Simulation summary

LN-type zinc metatitanate by PBEsol => total energy with respect to the R-3 configuration with 25% unlike-atom pairs 26.93 meV atom⁻¹